At the DFT (PBEsol) level, Sn₂Cu₄Se₃STe₂ (No. 1) shows a density of 5.923 g/cc, an average nearest-neighbor distance of 2.389 Å, a lattice parameter along the a axis of 6.706 Å, a cell length b of 6.981 Å, a unit cell dimension c of 6.998 Å and an average nearest-neighbor distance at the 4-coordinate Cu site of 2.411 Å.
At the r2SCAN meta-GGA level, LaCuZnGe2 (I-4m2) shows a density of 7.293 g/cc, an average nearest-neighbor distance of 2.662 Å, a lattice parameter along the a axis of 4.263 Å, a unit cell dimension c of 10.35 Å and an average nearest-neighbor distance at the 4-coordinate Cu site of 2.511 Å.